- (0 0 1)-oriented fcc palladium surface, 5.9 Å thick layer: r2SCAN average nearest-neighbor distance 2.742 Å, slab thickness between the outermost nuclei 3.849 Å, min. internuclear distance 2.742 Å
- BiSbSeTe2 in R3m, 2D sheet, 2-layer: PBE+D3(BJ) average nearest-neighbor distance 3.013 Å, vertical distance between the top and bottom atoms 17.06 Å, average interlayer distance d 9.905 Å
- (1 0 0)-oriented NiHfGe2 surface in Pmn21, 3.9 Å thick layer: PBEsol average nearest-neighbor distance 2.464 Å, slab thickness between the outermost nuclei 2.931 Å, min. internuclear distance 2.405 Å
- ordered Cs0.5Rb0.5I, (11-20)-oriented slab, ~11 Å thick ({110} of the parent cubic lattice), outermost Rb replaced by Tl: PBE average nearest-neighbor distance 3.569 Å, vertical distance between the top and bottom atoms 8.158 Å, minimum distance d_min from a substitution site to any atom in the rest of the slab 3.368 Å
- potassium hexachloropalladate(IV) in Fm-3m, (1 1 1) surface, 17.2 Å thick layer: PBE average nearest-neighbor distance 2.586 Å, slab thickness between the outermost nuclei 14.24 Å, min. internuclear distance 2.343 Å
- HfTiSi4 in Amm2, (010) surface, 3.6 Å film: PBE average nearest-neighbor distance 2.440 Å, slab thickness between the outermost nuclei 4.662 Å, min. internuclear distance 2.350 Å
- (0 0 1)-oriented GaScO3 surface in Pnma, 7.5 Å thick layer: r2SCAN average nearest-neighbor distance 1.965 Å, slab thickness between the outermost nuclei 6.687 Å, min. internuclear distance 1.889 Å
- (11-20)-oriented Ga2NP surface in P3m1, 5.3 Å thick layer: PBEsol average nearest-neighbor distance 2.002 Å, slab thickness between the outermost nuclei 4.316 Å, min. internuclear distance 1.854 Å
- (0 0 1)-oriented ordered NiGe0.5Si0.5 surface in P21/m, 17.0 Å thick layer: PBEsol average nearest-neighbor distance 2.289 Å, slab thickness between the outermost nuclei 15.88 Å, min. internuclear distance 2.251 Å
- 2H-CuAlO2 in P63/mmc, (11-20) surface, 4.3 Å film: PBE average nearest-neighbor distance 1.823 Å, slab thickness between the outermost nuclei 2.973 Å, min. internuclear distance 1.771 Å
- VFeCoAl in F-43m, (110) surface, 4.0 Å film: LDA average nearest-neighbor distance 2.242 Å, slab thickness between the outermost nuclei 2.452 Å, min. internuclear distance 2.148 Å
- Cu3AgO2, (0001)-oriented slab, ≈12-Å-thick layer with the outermost O substituted by Se, indices in the ordered crystal's lattice basis: PBE average nearest-neighbor distance 1.973 Å, minimum distance d_min from a substitution site to any atom in the rest of the slab 2.270 Å
- (1 0 0)-oriented AlBP2 surface in C2/m, 17.7 Å thick layer: PBEsol average nearest-neighbor distance 2.005 Å, slab thickness between the outermost nuclei 15.78 Å, min. internuclear distance 1.901 Å
- AlBN2, 2D sheet: LDA average nearest-neighbor distance 1.526 Å, vertical distance between the top and bottom atoms 0.000 Å, average distance between B and its 3 nearest neighbours 1.498 Å, average distance between Al and its 3 nearest neighbours 1.750 Å
- (1 0 0)-oriented AlNiCu surface in I4mm, 4.4 Å thick layer: PBE average nearest-neighbor distance 2.469 Å, slab thickness between the outermost nuclei 2.951 Å, min. internuclear distance 2.426 Å
- (1 1 0)-oriented tetragonal silver thiogallate surface, 4.0 Å thick layer: PBEsol average nearest-neighbor distance 2.286 Å, slab thickness between the outermost nuclei 3.086 Å, min. internuclear distance 2.238 Å
- (1 1 1)-oriented WTl2Cl6 surface in Fm-3m, 5.8 Å thick layer: PBE average nearest-neighbor distance 2.568 Å, slab thickness between the outermost nuclei 2.713 Å, min. internuclear distance 2.380 Å
- (0 1 0)-oriented NiFeB2 surface in Amm2, 5.7 Å thick layer: PBEsol average nearest-neighbor distance 1.906 Å, slab thickness between the outermost nuclei 4.170 Å, min. internuclear distance 1.752 Å
- (0 1 0)-oriented HfTi2CN2 surface in Imm2, 4.3 Å thick layer: PBEsol average nearest-neighbor distance 2.089 Å, slab thickness between the outermost nuclei 2.350 Å, min. internuclear distance 2.059 Å
- (0 0 1)-oriented NiAsSe surface in P213, 8.8 Å thick layer: PBE average nearest-neighbor distance 2.378 Å, slab thickness between the outermost nuclei 7.273 Å, min. internuclear distance 2.334 Å
- (1 0 0)-oriented TiHf2N3 surface in C2/m, 19.9 Å thick layer: PBEsol average nearest-neighbor distance 2.157 Å, slab thickness between the outermost nuclei 17.79 Å, min. internuclear distance 2.087 Å
- (10-11)-oriented titanium dioxide surface in P3121, 3.9 Å thick layer: PBEsol average nearest-neighbor distance 1.864 Å, slab thickness between the outermost nuclei 2.001 Å, min. internuclear distance 1.860 Å
- (10-10)-oriented wurtzite cadmium oxide surface in P63mc, 9.4 Å thick layer: PBEsol average nearest-neighbor distance 2.122 Å, slab thickness between the outermost nuclei 7.404 Å, min. internuclear distance 2.077 Å
- (0 0 1)-oriented rock-salt manganese(II) oxide surface, 13.3 Å thick layer: PBE (remark: not the ground state) average nearest-neighbor distance 2.222 Å, slab thickness between the outermost nuclei 11.24 Å, min. internuclear distance 2.218 Å
- Ta3Se5S, 2D sheet: PBEsol average nearest-neighbor distance 2.525 Å, vertical distance between the top and bottom atoms 3.332 Å, a 5.921 Å, average distance between S and its 3 nearest neighbours 2.451 Å, average distance between Se and its 3 nearest neighbours 2.586 Å
- (0 0 1)-oriented pyrite iron(II) disulfide surface in Pa-3, 8.0 Å thick layer: PBEsol (remark: doubtful) average nearest-neighbor distance 2.150 Å, slab thickness between the outermost nuclei 6.519 Å, min. internuclear distance 2.111 Å
- PtSSe in P21/m, 2D sheet, 2-layer: r2SCAN+D3(BJ) average nearest-neighbor distance 2.424 Å, vertical distance between the top and bottom atoms 7.975 Å, average interlayer distance d 5.330 Å
- (11-20)-oriented WTaN2 surface in P3m1, 9.1 Å thick layer: PBEsol average nearest-neighbor distance 2.000 Å, slab thickness between the outermost nuclei 8.038 Å, min. internuclear distance 1.899 Å
- ScB2, (11-20) film, about 11 Å thick, with Zr for the outermost Sc: PBEsol average nearest-neighbor distance 1.996 Å, vertical distance between the top and bottom atoms 9.565 Å, minimum distance d_min from a substitution site to any atom in the rest of the slab 2.551 Å
- tetradymite-type Sb2SeTe2, 2D sheet, layer number N = 1: PBE+D3(BJ) average nearest-neighbor distance 2.981 Å, vertical distance between the top and bottom atoms 7.078 Å, a 4.165 Å
- (1 0 0)-oriented ordered Ga0.2Al0.8As surface in Imm2, 4.0 Å thick layer: PBEsol average nearest-neighbor distance 2.397 Å, slab thickness between the outermost nuclei 2.485 Å, min. internuclear distance 2.389 Å
- ordered In0.5Ga0.5S in R3m, 2D sheet, 2-layer: PBE+D3(BJ) average nearest-neighbor distance 2.443 Å, vertical distance between the top and bottom atoms 12.83 Å, average interlayer distance d 7.894 Å